DFT results

With HSE, we obtain for Na2ThP2 (P-3m1) a calculated smallest valence-to-conduction band gap at the same k-point of 2.259 eV.

With PET-MAD-S 1.6 (machine-learned potential), we obtain for Fr2KH3 (No. 139) an average volume per atom of 31 Å³ per atom.